Si(100)-p(2×2) (clean, buckled dimers), surface Si atom (bonded to 3 Si, and to Cl of the adsorbate; 0.4 Å below the adsorbate-free surface's top heavy atom) beside intact adsorbed Si2Cl6, θ = 0.85 nm⁻² by r²SCAN on r²SCAN+rVV10 geometries (remark: at best metastable, as a reacted form is lower) → atoms-in-molecules (AIM) charge on Si in the ground state 0.14 e, Q_Bader of Si (final state, incl. core-hole charge) -0.72 e
F⁻ production by DEA to gas-phase CHF2CH2 with C2H3F as the neutral fragment, parent molecule: 2,2-difluoroethyl radical by CCSD(T)//ωB97X-D3(BJ) (remark: not checked against measurements) → 0 K thermochemical threshold energy -1.12 eV
the gas-phase ion-pair formation e⁻ + TiCl3(NEtMe) → TiCl3⁻ + NEtMe⁺ (rearranged) + e⁻ by r²SCAN-D4//ωB97X-D3(BJ) (remark: not checked against measurements) → 0 K thermochemical threshold energy 6.71 eV
Si-alloyed polar Pca2₁ Hf0.5Zr0.5O2 with Si on 6.25% of cation sites, (111)-oriented film, ε = -2% (biaxial), one Hf15Zr15Si2O64 special quasirandom structure, monodomain, x1 along the long cell axis, x3 along P referenced to fluorite by LDA (remark: not checked against measurements) → stiffness tensor element c44 80 GPa, stiffness tensor element c55 48 GPa, stiffness tensor element c66 108 GPa
sulfur at the symmetric [1-10] tilt boundary Σ3 (112) of fcc iridium, Ir-site substitution, solute areal density 1.38 nm⁻² by PBEsol + Landauer transport (remark: the same calculation in r2SCAN missed its lab check on pure metals' clean boundaries; may not be converged) → ΔRA relative to the clean boundary 0.041 fΩ m², Sharvin-corrected specific resistance 0.604 fΩ m², mean reflection coefficient for electrons 54.8 %, area-normalized Landauer conductance 0.9084 ×10¹⁵ S/m²
first transition state (TS1) for HF2⁻ attack on Si(OH)F2-OSiH3 (a cluster representing SiO2) leading to Si–O bond rupture in water, no further explicit waters, etchant at 1 mol/L, associative path; at this point: Si-F forms by B3LYP-D4/C-PCM → Si–O_LG distance (LG: leaving group) 1.610 Å, imag. freq. (abs. value) 103 cm⁻¹, internuclear distance of the nascent Si–F bond 2.389 Å, forming bond–leaving group bond angle 80 deg
Cu (Fm-3m, No. 225), surface step with line direction [010] on the (100) plane, 1 ML high, unreconstructed by r²SCAN+rVV10 on rescaled PBEsol geometries (remark: this method missed its lab check) → edge energy per length divided by that of the step parallel to [011] 1.30, line energy of an isolated step (extrapolated from terraces 5.4 to 12.5 Å wide) 90.1 meV/Å
aqueous Si-O scission with HF as the etching species (Si(OH)F2-OSi(OH)3 cluster for SiO2), associative pathway, 3 additional explicit waters, etchant concentration 1 mol/L by B3LYP-D4/C-PCM (remark: this method missed its lab check) → rise in G at 25 °C evaluated between the same two points as the ωB97M-V barrier 22.1 kJ mol⁻¹
monoclinic HfO2 (P21/c), Mg on Hf's site next to a vacancy of O, charge +1, spin 1/2, on the O site with 3 Hf at a mean 2.08 Å, about C1 symmetry, nucleus: Hf with 7 O at 2.04 to 2.26 Å, 4.62 Å from the atom with the most spin by HSE06 (remark: this charge is never the stable one; the isotropic part lacks core polarization) → ¹⁷⁷Hf Fermi contact hyperfine interaction 2.83 MHz, dipolar ¹⁷⁷Hf hyperfine coupling constant T (A∥ = a_iso + 2T) 0.96 MHz
polar orthorhombic (Pca21) HfO2 with Al on 12.5% of the cation sites and compensating vacancies on 3.12% of the O sites, with the dopants clustered on neighbouring sites, stress-free, Hf28Al4O62 cell by r²SCAN+rVV10 (remark: not checked against measurements) → a-axis lattice parameter 5.229 Å, b 4.973 Å, c-axis lattice constant 5.023 Å
H-capped germanium (100)-(2×1) surface, one H on each atom of the dimers, GeCl4 adsorbed, supercell area 1.28 nm², p_gas = 10 Pa by transition-state theory on rev-vdW-DF2//r²SCAN+rVV10 (remark: not checked against measurements) → log10 of the equilibrium fractional coverage by the intact molecule at 250 °C, ignoring reactions -9.6
a-Al2O3 with OH coverage of 7.2 nm⁻², surface O atom (bonded to H and 2 Al; donating an H bond to O; 2.5 Å below the adsorbate-free surface's top heavy atom) beside reacted SiCl2 (turned into Cl2HOSi (with OH from the slab, on Al)), θ = 0.90 nm⁻² by r²SCAN ΔSCF on r²SCAN+rVV10 geometries (remark: its lab check passed, but had no case like this; one small patch, and a learned potential made the glass; the surface is metastable, as it has a lower form; other products may be lower) → O 1s binding energy (referenced to the vacuum level of the adsorbate-free surface, calibrated to one measured line) 537.83 eV, O 1s core-level shift with respect to the substrate line 1.79 eV, initial-state part of BE(O 1s) − BE(substrate O 1s) 1.28 eV, O 1s final-state shift vs. the substrate line 0.51 eV
pristine molybdenum (110) substrate, surface Mo atom (bonded to 10 Mo, and to Al of the adsorbate; 0.1 Å below the adsorbate-free surface's top heavy atom; one of 2 alike) beside the adsorbed product of the step AlMe3 → AlMe2* + Me*, θ = 0.89 nm⁻² by r²SCAN on r²SCAN+rVV10 geometries (remark: the product may have lower forms) → atoms-in-molecules (AIM) charge on Mo in the ground state -0.33 e, Q_Bader of Mo (final state, incl. core-hole charge) -0.78 e
a free-standing (111) film of 4 cation layers cut from polar orthorhombic (Pca21) ZrO2, polar axis c, bare by r²SCAN+rVV10 (remark: not checked against measurements) → average bond length d_avg in cation layer 1 counted from the face on the positive side of the polarization 2.112 Å, average bond length d_avg in cation layer 2 counted from the face on the positive side of the polarization 2.139 Å, average bond length d_avg in cation layer 3 counted from the face on the positive side of the polarization 2.143 Å, average bond length d_avg in cation layer 4 counted from the face on the positive side of the polarization 2.123 Å
low-density non-crystalline InGaZnO4 (mass density 5.24 g/cm³), Ga atom (neighbours O at 1.84, 1.85, 1.89 and 2.03 Å; nearest metal In at 3.02 Å; 1.76 Å from the defect) at an O vacancy (charge +1; the missing O was bonded to 2 Ga and 1 Zn; nearest metals Ga at 1.8 Å, Ga at 1.8 Å, Zn at 2.2 Å, Ga at 3.2 Å and In at 3.4 Å) by HSE06 on r²SCAN geometries (remark: a learned potential made the glass; this form is never the stable one in HSE06) → l = 0 component of the spin population in the atom's PAW augmentation sphere 0.028 electrons, l = 1 projected spin population in the atom's PAW augmentation sphere 0.039 electrons, net spin of d character in the atom's projector augmented-wave sphere 0.012 electrons
β-Si3N4(0001) surface with 6.0 NH2 and 6.0 NH groups per nm², Si atom (in SiH2; bonded to 2 H, and to N of the surface) of the adsorbed product of the step N-SiH3* + H → N-SiH2* + H2 (earlier: SiH3(NiPr2) binds at N-H and loses NiPr2 as HNiPr2), θ = 0.67 nm⁻² by r²SCAN ΔSCF on r²SCAN+rVV10 geometries (remark: its lab check passed, but had no case like this; the product may have lower forms; less sure, as electrons probably drifted into a level that the hole pulls down) → Si 2p3/2 binding energy (referenced to the vacuum level of the adsorbate-free surface, calibrated to one measured line) 104.73 eV, Si 2p3/2 core-level shift with respect to the substrate line 0.06 eV, Si 2p3/2 final-state shift vs. the substrate line 0.10 eV
interstitial O2 molecule in amorphous In-Ga-Zn oxide (In:Ga:Zn = 10:1:1), located by a void, where at net charge 0 it sits as triplet molecular O2, one end forming a 2.32 Å Zn–O bond and the other O free of metal bonds by HISS (remark: a learned potential made the glass; not checked against measurements, and a related check on crystals missed; one site in one model) → transition level ε(0/2-) measured down from the CBM 0.56 eV, transition level ε(0/-) measured down from the CBM 0.71 eV, transition level ε(-/2-) measured down from the CBM 0.41 eV
amorphous Ga-Zn oxide (Ga:Zn = 5:1), Zn atom (bonded to 4 O; 3.41 Å from the defect) at interstitial H (charge -1; as a hydroxyl; nearest metals Ga at 2.3 Å, Ga at 2.4 Å, Ga at 2.4 Å, Ga at 2.9 Å and Ga at 3.0 Å) by r²SCAN (remark: such values missed their lab check; a learned potential made the glass; metals trap two of the electrons, and in HSE06 such forms are almost never as stable as charge +1) → zinc-67 quadrupolar coupling C_Q -17.3 MHz, asymmetry ηQ of the quadrupole coupling tensor 0.44
(10-14) CoCl2 surface, reaction Co* + 2 Cl* + Hhfac(g) → Co vacancy + CoCl(hfac)(g) + HCl(g) at a top Co atom (originally bonded to 5 Cl), 1.49 nm² surface cell by rev-vdW-DF2//r²SCAN+rVV10 (remark: r2SCAN+rVV10 missed its lab check on which materials etch) → total reaction energy per atom removed 1.82 eV
GaAs, substitutional Mg on the Ga site, q = -1, defect density 1×10²⁰ cm⁻³, without phonon-carrier scattering by r²SCAN + T-matrix and Boltzmann transport (remark: this method missed its lab check on dopants that give free carriers; the defect's scattering is probably a little low) → average phonon-defect scattering rate at 0.5 THz 0.023 ns⁻¹, average phonon-defect scattering rate at 1 THz 0.44 ns⁻¹, average phonon-defect scattering rate at 1.5 THz 3.8 ns⁻¹, average phonon-defect scattering rate at 2 THz 23 ns⁻¹, average phonon-defect scattering rate at 3 THz 19 ns⁻¹, average phonon-defect scattering rate at 4 THz 5.7 ns⁻¹
gas-phase ligand exchange IrCp(CO)2 + AlCl3 → IrCl(CO)2 + AlCpCl2 by ωB97M-V//ωB97X-D3(BJ) → Eckart tunnelling factor κ at 100 °C for the highest TS 1, Eckart tunnelling factor κ at 200 °C for the highest TS 1, Eckart tunnelling factor κ at 300 °C for the highest TS 1, Eckart tunnelling factor κ at 400 °C for the highest TS 1
Cl_Si in RhSi(011) (MnP type, Si termination, depth 4.2 Å), lattice parameters b < a < c by rev-vdW-DF2 → height of the chlorine atom over the uppermost atoms of the pristine surface -4.17 Å, off-centre displacement of the chlorine atom 0.21 Å, minimum Cl–Rh interatomic distance 2.45 Å, minimum Cl–Si interatomic distance 2.87 Å, Bader charge on Cl -0.43 e, maximal displacement magnitude among host atoms 0.38 Å
In-Ga-Zn oxide (amorphous, 1:1:2 metal atomic ratio), O atom (bonded to 3 In and 1 Zn at 2.02 to 2.17 Å), quenched sample no. 2, free of defects by r²SCAN with semicore states (remark: such values missed their lab check; a learned potential made the glass) → ¹⁷O QCC (C_Q) -1.01 MHz
rhombohedral Sb2Te3 (R-3m, No. 166), substitutional vanadium on the Sb site by DD-RSH-CAM (remark: a further charge may be stable; this method missed its lab check) → highest stable charge state 0.00 e, q_min (lowest stable charge state) -1 e
CaCu5-type SrCu5 (P6/mmm) by r²SCAN (remark: not checked against measurements) → Fermi surface area (both spin channels included) 28.5 Å⁻², Fermi velocity averaged over the Fermi surface 7.58 ×10⁵ m/s, DOS at EF 0.463 states/(eV atom)
Si(001)-(2×1):H, reaction GeH3SiH3(g) + H* → SiH3* + GeH4(g) (exchange with a surface group; the two bonds swap partners) at a surface Ge atom next to Ge, 2.36 nm² supercell by transition-state theory on HSE06-D3(BJ)//r²SCAN+rVV10 with a ωB97M-V cluster correction (remark: not checked against measurements) → log10 reaction rate (s⁻¹ per free site, from the gas, 1 Torr, 400 °C) -13.8, log10 reaction rate (s⁻¹ per free site, from the gas, 1 Torr, 600 °C) -9.9, log10 reaction rate (s⁻¹ per free site, from the gas, 1 Torr, 800 °C) -7.5, log10 reaction rate (s⁻¹ per free site, from the gas, 1 Torr, 1000 °C) -5.7, log10(kf/s⁻¹) at 400 °C starting from the adsorbed pre-reaction complex -6.1, log10(kf/s⁻¹) at 600 °C starting from the adsorbed pre-reaction complex -1.6
Si(001)–SiO2 interface model 2, O atom (bonded to 2 Si at 1.59 to 1.84 Å with an angle of 90°; 0.0 Å from the defect's centre; 2.6 Å into the amorphous SiO2 from the interface) at an O dangling bond (backed by one Si) (charge -1; 2.6 Å into the amorphous SiO2 from the interface) in a stack by r²SCAN ΔSCF on HSE06 geometries (remark: atoms' shifts narrowly missed their lab check; one small model of the interface) → O 1s core-electron binding energy shift (ΔCEBE), zeroed at the interior average of the amorphous SiO2 film without the defect -3.20 eV
gas-phase reaction MoCl5 + SiH4 → MoHCl4 + SiH3Cl by ωB97M-V//PBE0-D3(BJ) (remark: not checked against measurements) → enthalpy change of the reaction at 298 K -34.2 kJ mol⁻¹, free energy change ΔG for the reaction at 298 K, 1 bar -44 kJ mol⁻¹, free energy change ΔG for the reaction at 500 K, 1 bar -51 kJ mol⁻¹, free energy change ΔG for the reaction at 700 K, 1 bar -56 kJ mol⁻¹
COH adsorbed on C49 TiSi2(021) with Si termination (a < c < b setting) by RPBE//rev-vdW-DF2 (remark: the same calculation in rev-vdW-DF2 missed its lab check) → formation energy referenced to gas-phase CH4, H2O and H2 2.47 eV
aqueous conversion of [Sb(H2SiO4)(OH)2(H2O)]⁻ (seesaw, singlet, ligand bound by 1 O, protonated at O ×2) to [Sb(H3SiO4)(OH)3]⁻ (seesaw, singlet, ligand bound by 1 O, protonated at O ×3), balanced by liquid water; ligand, in any protonation state: silicate by ωB97M-V/SMD//B3LYP-D4 with 12 explicit outer waters and a learned potential's vibrations (remark: not checked against measurements; unsure by about 10 kJ/mol) → standard Gibbs free energy change at 25 °C 3.0 kJ mol⁻¹
bare (100) face of MgO, Cl atom (bonded to Al, and to Mg of the surface; one of 2 alike) of intact adsorbed AlCl3, θ = 0.71 nm⁻² by PBEsol ΔSCF on r²SCAN+rVV10 geometries (remark: its lab check passed, but had no case like this) → Cl 2p3/2 binding energy (referenced to the vacuum level of the adsorbate-free surface, calibrated to one measured line) 203.86 eV
Rh self-diffusion along the Σ5 (310)[001] symmetric tilt grain boundary in fcc Rh by r²SCAN (remark: this method missed its lab check) → vacancy migration barrier along [001] (Rh vacancy) 0.80 eV, vacancy migration barrier along [1-30] (Rh vacancy) 0.85 eV, Em^SIA along [001] for Rh 0.27 eV, Em^SIA along [1-30] for Rh 0.21 eV